Calculated properties

Fe5Co6Si4 (space group P-4m2) by DFT-r2SCAN => computed electronic band gap 0.00 eV
LiSr2BrO6 (space group Fm-3m) by DFT-HSE06 => computed electronic band gap 2.76 eV
AlMo3N5 (space group P4/nmm) by DFT-r2SCAN => computed electronic band gap 0.00 eV
BaAcZrNbON4 (space group P4mm) by DFT-r2SCAN => computed electronic band gap 0.00 eV
CoMnO2(BO3) (space group P21/c) by r²SCAN+U => computed electronic band gap 1.70 eV
Ca2ZnZrS5 (space group Pnma), spin polarisation off by DFT-r2SCAN => computed electronic band gap 1.57 eV
trippkeite (CuAs2O4) by HSE06+D3 => computed electronic band gap 3.55 eV
CoIn2AlO6 (space group Amm2) by DFT-HSE06 => computed electronic band gap 2.44 eV
Mn4SiSe2 (space group I4/mmm) by DFT-HSE06 => computed electronic band gap 1.40 eV
PtSO4 (space group Im-3m) by DFT-HSE06 => computed electronic band gap 2.41 eV
Ni2MoSe5 (space group P2/c) by r²SCAN+rVV10 => computed electronic band gap 0.00 eV
Cd2Ta2O7 (space group Fd-3m) by DFT-HSE06 => computed electronic band gap 3.64 eV [experiment: band gap 3.35 eV]
BaSr7Ti4Tc4O24 (space group P4/mmm) by DFT-HSE06 => computed electronic band gap 2.64 eV
CsGa3Te8Cl12 (space group R32), start: HSE06 by GW (G₀W₀@HSE06) => computed electronic band gap 3.21 eV
Y6Rh5Cu (space group Cmmm) by DFT-r2SCAN => computed electronic band gap 0.00 eV
Fe3InO6 (space group Pc) by DFT-HSE06 => computed electronic band gap 3.49 eV
BP (space group P63mc) by DFT-HSE06 => computed electronic band gap 2.08 eV [experiment: BP (phase not stated): band gap 2.1 eV (approximate value)]
ordered SnSe0.125S0.875 (space group R3) by DFT-HSE06 => computed electronic band gap 1.52 eV
MgTi2O5 (space group C2/m) by DFT-r2SCAN => computed electronic band gap 2.73 eV [experiment: MgTi2O5 (Cmcm): band gap 3.6 eV (298 K)]
NaCoTaO4 (space group P3) by r²SCAN+U => computed electronic band gap 1.40 eV
CrNiSi2 (space group P-3m1) by DFT-r2SCAN => computed electronic band gap 0.00 eV
Fe6Zn (space group C2/m) by DFT-r2SCAN => computed electronic band gap 0.00 eV
SrCuScF6 (space group P-31c) by DFT-r2SCAN => computed electronic band gap 1.60 eV
Ga4Si5O15 (space group C2), spin polarisation off by DFT-r2SCAN => computed electronic band gap 3.22 eV